Computed values

Crystal; Symmetry; Case; Functional; Result
orthorhombic Ru₂Ge₃; -; -; r2SCAN meta-GGA; r2SCAN-BTE phonon thermal conductivity at 300 K, maximised over all directions 3.20 W m-1 K-1
Bi₂GeTe₄; R-3m; -; AMSET without the carriers' screening of phonons (r2SCAN's bands fitted to HSE06's, with spin-orbit coupling); "AMSET electron drift mobility at T = 900 K 50 cm2/V·s; maximum n-type power factor at 900 K (AMSET) 20.5 μW/(cm K²); S (AMSET, n_e = 10¹⁹ cm⁻³, T = 900 K) -41 μV/K; maximum figure of merit zT under electron doping at 900 K using an assumed lattice thermal conductivity 0.47; electron drift mobility along the second-best axis at T = 900 K from AMSET 71 cm2/V·s; Fröhlich scattering rate for electrons in the pristine material at 900 K 117.3 per ps"
Hf₂Ta₂Al₃; P6/mmm; -; r2SCAN meta-GGA; bulk modulus B_0 151 GPa
BaAlBO₄; R3; wavelength: 430, thickness: 400, diameter: 20, bias: 0.8, gap: HSE06, bands: semilocal; HSE06, with r2SCAN's spin-orbit correction; theoretical absorber energy bandgap (E_g) in the photodiode 6.04 eV
CuPt-ordered In₀.₅Ga₀.₅Sb (11-20); -; -; r2SCAN meta-GGA; surface energy σ 0.45 J m⁻²
GaSbO₃; Pcca; -; HSE06 hybrid DFT; "theoretical E_g^dir 2.71 eV; theoretical SOC-corrected band gap 2.70 eV; ρ_calc 5.90 g cm⁻³; ΔE vs. competing phases 67 meV per atom"
langasite-type calcium gallogermanate; -; -; HSE06 hybrid DFT; theoretical E_g^dir 4.85 eV
Ca3Fe2Re2O12; P1; -; r2SCAN meta-GGA; "ρ_calc 5.95 g cm⁻³; ΔE vs. competing phases 26 meV per atom; E_coh 5.69 eV per atom; DOS at the Fermi level 0.19 per eV per atom"
LaBe₁₃; Fm-3c; -; r2SCAN meta-GGA; atomic volume 10.1 Å³ per atom
AlAsO4; P3121; -; HSE06 hybrid DFT; theoretical E_g^dir 6.40 eV
Ni2V2O7; P21/c; -; r2SCAN meta-GGA; bulk modulus B_0 120 GPa
Ni₂Ge (dinickel germanide); Pnma; -; r2SCAN meta-GGA; "ρ_calc 9.10 g cm⁻³; ΔE vs. competing phases 3 meV per atom; E_coh 4.65 eV per atom; DOS at the Fermi level 0.51 per eV per atom"